Calculated properties

We ran HSE06 on r²SCAN geometries on an O atom (bonded to 3 In and 1 Ga; 2.97 Å from the defect) at an O vacancy (charge 0; the missing O was bonded to 3 In and 1 Zn; nearest metals In at 1.3 Å, In at 2.1 Å, Zn at 2.2 Å, In at 2.9 Å and Ga at 3.0 Å) in amorphous-phase InGaZnO4 (remark: such values missed their lab check; a learned potential made the glass) and found that its electric quadrupole coupling constant C_Q of the O-17 nucleus is 3.40 MHz.